formula & space group & case & measured & functional & remark & result \\
\hline
arsenic volume diffusion in crystalline fcc copper & - & - & - & r2SCAN & this method missed its lab check & energy of substitutional As relative to the lowest-energy As configuration there 0.00 eV; energy of the As_Cu–V_Cu pair relative to the most stable As state there 0.84 eV \\
HN(CH$_{3}$)$_{2}$/Mo(111) & - & - & - & r2SCAN+rVV10//rev-vdW-DF2 & the same calculation in rev-vdW-DF2 missed its lab check & binding energy to the surface (negative if bound) -1.45 eV; formation energy E$_{f}$ with respect to gaseous CH$_{4}$, NH$_{3}$ and H$_{2}$ 0.66 eV \\
titanium mononitride (153) surface & Fm-3m, No. 225 & unreconstructed, vicinal to N-ended (111), lowest-energy edge termination in PBEsol at midway chemical potentials, whose least coordinated atom is N with 3 neighbours, with 1 fewer N atom per period than the crystal and its terraces would have & TiN (Fm-3m): work function = 3.74 eV (approximate value) & LDA on rescaled PBEsol geometries & not checked against measurements & work function 4.13 eV \\
a-SiO$_{2}$ with an OH site density of 4.1 sites/nm² & - & reaction O-[C3H9Si]* + Mo(NMe2)4 → O-Mo(NMe2)3* + [C3H9Si]NMe2 (Mo(NMe2)4 = tetrakis(dimethylamido)molybdenum) at a full inhibitor layer of (dimethylamino)trimethylsilane (bound by SiMe3(NMe2) + H* → SiC3H9* + C2H7N; 2.8 per nm²), less one molecule per cell,, 1.45 nm² supercell & - & r2SCAN+rVV10 & not checked against measurements; one patch of a glass that a learned potential made; the slab has a lower form & reaction energy to the adsorbed products, relative to the separated reactants 0.96 eV \\
bare tungsten(110) & - & reaction WCl5 → WCl4* + Cl* at a full inhibitor layer of acetylacetone (enol) (bound by Hacac → C5H7O2* + ½ H2; 2.7 per nm²), less one molecule per cell,, lateral cell area 1.48 nm², under 10 Pa of gas & - & transition-state theory on r2SCAN+rVV10 & not checked against measurements; with estimated vibrations & Arrhenius parameter E$_{a}$ for the rate constant from the adsorbed state at 400 °C 0.35 eV; log10(ν / s⁻¹) of the reaction out of the adsorbed state at 400 °C 13.2; log10 of the rate constant from the adsorbed state in s⁻¹ at 400 °C 10.6; decadic logarithm of the reverse reaction rate constant, k in s⁻¹, at 400 °C 12.6; log10(forward TOF / s⁻¹) at 400 °C, without the back reaction 4.0 \\
CH$_{3}$N* dissociation to CH$_{2}$N* + H* over the hexagonal MoSi$_{2}$(10-11) surface with Si termination & - & - & - & optB88-vdW//rev-vdW-DF2 & not checked against measurements & reaction energy with each species adsorbed separately 0.28 eV \\
a-TiO$_{2}$ with an OH site density of 4.1 sites/nm² & - & reaction O-H* + Ru(EtCp)2 → O-Ru(EtCp)* + EtCpH (Ru(EtCp)2 = bis(ethylcyclopentadienyl)ruthenium) at a full inhibitor layer of pyridine (bound by pyridine + H* → C5H6N*; 1.4 per nm²), 1.46 nm² supercell & - & optB88-vdW//r2SCAN+rVV10 & not checked against measurements; one patch of a glass that a learned potential made; the reference layer relaxed to a lower form & transition-state energy relative to the separated reactants 0.98 eV; activation barrier relative to the adsorbed state 2.17 eV; ΔE$_{TS}$ = E$_{TS}$(with inhibitor) − E$_{TS}$(without inhibitor), best site on each surface 0.95 eV; reaction energy to the adsorbed products, relative to the separated reactants 0.19 eV; net reaction energy with reactants and products at infinite separation 1.27 eV \\
reaction H2O* + O* → 2 OH* on Ru(0001) precovered with 11.8 O per nm² & - & surface cell area 1.02 nm² & - & r2SCAN+rVV10//rev-vdW-DF2 & the same calculation in rev-vdW-DF2 missed its lab check on clean surfaces' barriers; the layer rearranges into a higher form than its reference, and a lower one may exist & barrier height from the separately adsorbed reactants 0.71 eV \\